Simulation summary

Task: estimate the HSE06 on r2SCAN geometries result for a Zn atom (neighbours O at 1.95, 1.97 and 1.98 Å; nearest metal Zn at 2.69 Å; 1.92 Å from the defect) at an O vacancy (charge +1; the missing O was bonded to 2 In and 2 Zn; nearest metals Zn at 1.9 Å, In at 2.2 Å, In at 2.3 Å, Zn at 2.5 Å and Zn at 3.2 Å) in a-InGaZnO4 (cooling rate 270 K/ps) (remark: a learned potential made the glass; this form is never the stable one in HSE06).
Answer: spin-up minus spin-down s-electron count in the atomic PAW sphere 0.032 electrons, on-site p spin magnetisation within the PAW radius 0.032 electrons and d spin density integrated over the atom's PAW sphere 0.005 electrons